Computed values

| Crystal | Symmetry | System | Functional | Remark | a$_{iso}$(¹⁷O) [MHz] | Electron–nuclear dipolar coupling constant T for ¹⁷O (A∥ = A$_{iso}$ + 2T) [MHz] | e²qQ/h for ¹⁷O [MHz] | Asymmetry parameter η | Spin-up minus spin-down electron count in the atom's Voronoi cell [electrons] | s-orbital spin population in the atom's PAW sphere [electrons] |
|---|---|---|---|---|---|---|---|---|---|---|
| monoclinic HfO$_2$ | P2$_1$/c | Ba$_{\mathrm{Hf}}$-Li$_{\mathrm{i}}$ complex, charge 0, spin 1/2, about C1 symmetry, nucleus: O with 1 O at 2.06 Å and 3 Hf at 2.13 to 2.30 Å, with the most spin | HSE06 | this charge is never the stable one | -78.1 | -98.8 | -8.83 | 0.16 | 0.600 | 0.014 |
| alpha-Al$_2$O$_3$ | R$\bar{3}$c | C$_{\mathrm{Al}}$-Ga$_{\mathrm{Al}}$ complex, charge +2, spin 1/2, about C1 symmetry, nucleus: O with 3 Al at 1.77 to 1.87 Å, 2.74 Å from the atom with the most spin | HSE06 | - | -3.74 | -3.67 | 3.84 | 0.25 | 0.019 | 0.001 |
| monoclinic ZrO2 | P21/c | Mg on Zr's site next to interstitial H, charge 0, spin 1/2, about C1 symmetry, nucleus: O with 3 Zr at 2.08 to 2.17 Å and 1 O at 2.35 Å, 2.35 Å from the atom with the most spin | HSE06 | this charge is never the stable one | -40.3 | -36.7 | -3.19 | 0.33 | 0.221 | 0.006 |